Computed values

α-quartz SiO2 (P3221), Sn on Si's site / hybrid DFT (HSE06) (remark: shallow levels aren't counted) / maximum stable charge: 0 e / most negative thermodynamically stable charge state: -1 e
tetragonal TmNi2P2 (No. 139), neutral missing Ni atom, Ni-rich / DFT (r2SCAN) / E_f (unrelaxed): 0.77 eV / change in total magnetic moment excluding 4f moments: 0.0 μB
alpha-alumina (No. 167), complex formed by a F atom occupying an O lattice site and a C atom occupying an Al lattice site / DFT (r2SCAN) (remark: C_Al–F_O(-4) can rearrange into a lower defect; C_Al–F_O(-4) has rearranged away from the named sites; C_Al–F_O(-4) may not be converged; C_Al–F_O can rearrange into a lower defect; the host may rearrange around C_Al(-3)) / pairing energy for (C_{Al}-F_{O})^{4-} formed from C_{Al}^{3-} + F_{O}^{-} (positive = bound): 5.59 eV
monoclinic Ca5Pt2 (001) surface (No. 15), outermost layer a half layer of Ca, subsurface Ca and CaPt / DFT (r2SCAN) / average surface energy of the two slab faces: 0.79 J/m2 / half the trace of the mean surface stress tensor (tensile positive): 1.0 N/m
CaY2S4 (Pnma), Mg on Y's site, site 4c at 0.39 0.25 0.92 / r2SCAN with HSE06 band edges (remark: further charges may be stable) / no. of unpaired electrons for defect charge 0: 1 / no. of unpaired electrons for defect charge -1: 0.00
orthorhombic Mn2FeAl (100) surface (No. 47), outermost layer MnFe, subsurface MnAl / DFT (r2SCAN) / WF: 4.10 eV
cubic Ga8As7P (No. 216), interstitial P, in the growth that favours it most / r2SCAN with HSE06 band edges / E_f(q = +1, E_F = E_VBM): 3.21 eV / E_f(q = 0, E_F = E_VBM): 3.29 eV / E_f(q = -1, E_F = E_VBM): 4.17 eV
orthorhombic BaB2Se4 (No. 66), La atom occupying a Ba lattice site, in the growth that favours it most / r2SCAN+rVV10 with HSE06 band edges (remark: further charges may be stable) / formation energy (E_F = E_g/2): 1.09 eV
TmVO4 (I41/amd), (101) surface, ending in Tm over 2 O, from the bulk band edges / hybrid DFT (HSE06) (remark: 4f levels left out) / IP: 6.94 eV
chalcopyrite zinc germanium phosphide (No. 122), Sb atom occupying a Ge lattice site / r2SCAN with HSE06 band edges / PL band width W(300 K) for hole capture by the 0 state: 0.32 eV
gittinsite (CaZrSi2O7), Al atom occupying a Si lattice site / r2SCAN with HSE06 band edges / no. of unpaired electrons for defect charge 0: 1 / no. of unpaired electrons for defect charge -1: 0.00
La4Bi2S9 (Pnma), La vacancy, site 4c at 0.32 0.25 0.27, in the growth that favours it most / r2SCAN+rVV10 with HSE06 band edges (remark: further charges may be stable) / E_f(q = +3, E_F = E_VBM): 1.12 eV / E_f(q = +1, E_F = E_VBM): 1.94 eV / E_f(q = -1, E_F = E_VBM): 3.25 eV / E_f(q = -3, E_F = E_VBM): 4.69 eV
rhombohedral MnZr(BO3)2 (0001) surface (No. 148), outermost layer a half layer of Mn, subsurface BO3 / r2SCAN+U / depth of empty surface states below the conduction band minimum: 0.68 eV / tensile surface stress τ averaged over in-plane directions: -3.1 N/m
orthorhombic EuPdIn2 (010) surface (No. 63), outermost layer Eu, subsurface 2 In / DFT (r2SCAN) / magnetization integrated within the sphere around each topmost Eu atom: 6.90 μB
rhombohedral thallium bismuth telluride (TlBiTe2) (No. 166), Pb atom occupying a Bi lattice site, in the growth that favours it most / r2SCAN+rVV10 with HSE06 band edges / E_f(q = 0, E_F = E_VBM): 0.19 eV / E_f(q = -1, E_F = E_VBM): 0.19 eV
tin dioxide (SnO2), interstitial S diffusion, rutile, q = +2 / hybrid DFT (HSE06) (remark: this method missed its lab check) / migration energy along the [0 0 1] direction: 1.39 eV
ζ-Cu10Sb3, Cu–Sb antisite pair, charge: 0 / DFT (r2SCAN) / formation energy of a close antisite pair: 0.96 eV
tetragonal RhAsO4 (101) surface (No. 109), outermost layer O, subsurface RhO2, from the bulk band edges / DFT (r2SCAN) / IP: 6.70 eV
hexagonal boron nitride, complex formed by a Mg atom occupying a B lattice site and a Be atom occupying a B lattice site / DFT (r2SCAN) (remark: Be_B–Mg_B(-1) has rearranged away from the named sites; Be_B–Mg_B(-2) has rearranged away from the named sites) / double acceptor level (-/2-) above E_v: 2.23 eV
Nb0.5Ta0.5As (I41md), random alloy / DFT (r2SCAN) / alloy formation energy relative to the end members: -1.5 meV per atom / interaction parameter Ω: -0.012 eV per shared site / density ρ: 10.07 g/cm^3 / excess volume relative to Vegard's law: 0.0 %
ferroelectric lithium niobate (No. 161), antisite Nb on the Li sublattice / r2SCAN with HSE06 band edges (remark: further charges may be stable) / no. of unpaired electrons for defect charge +4: 0.00 / no. of unpaired electrons for defect charge +3: 1 / no. of unpaired electrons for defect charge +2: 0.00
monoclinic KGdGeS4 (001) surface (No. 4), outermost layer K, subsurface S / r2SCAN+rVV10 / tensile surface stress τ averaged over in-plane directions: 0.1 N/m
monoclinic strontium molybdate (SrMoO4) (No. 14), Ho atom occupying a Sr lattice site, in the growth that favours it most / r2SCAN with HSE06 band edges / formation energy (E_F = E_g/2): -0.20 eV
monoclinic C6H2Cl3OTl (001) surface (No. 15), outermost layer H, subsurface Cl / r2SCAN+rVV10 / tensile surface stress τ averaged over in-plane directions: 0.1 N/m
tetragonal AgBiCu2F8 (112) surface (No. 97), outermost layer F, subsurface F, F, F and AgBiCu2, from the bulk band edges / DFT (r2SCAN) / conduction band minimum below the vacuum level: 5.36 eV
tetragonal Ag2InAlTe4 (No. 82), N atom occupying a Te lattice site / r2SCAN+rVV10 with HSE06 band edges / acceptor level (0/-) above E_v: 0.05 eV / acceptor level (0/-) below E_c: 1.48 eV
tetragonal RbPrTe4 (101) surface (No. 125), outermost layer Te, subsurface Te / r2SCAN+rVV10 / outward shift δz of outer Te atoms with respect to mid-slab: -0.09 Å
orthorhombic CoSn2O5 (001) surface (No. 63), outermost layer CoO, subsurface O, from the bulk band edges / hybrid DFT (HSE06) / conduction band minimum below the vacuum level: 3.54 eV
Ba2CaAl2As4 (C2/m), Cr on Al's site, in the growth that favours it most / r2SCAN+rVV10 with HSE06 band edges / formation energy (E_F = E_g/2): 0.52 eV
cubic ZrCo4Zn (100) surface (No. 216), outermost layer a half layer of Zn, subsurface 2 Co / DFT (r2SCAN) / tensile surface stress τ averaged over in-plane directions: 2.3 N/m
tetragonal AgMg2GaS4 (No. 121), H interstitial, in the growth that favours it most / r2SCAN with HSE06 band edges / formation energy (E_F = E_g/2): 1.55 eV
HoZn2 (Imma), (001) surface, ending in 2 Zn over Ho / DFT (r2SCAN) / tensile surface stress τ averaged over in-plane directions: 0.2 N/m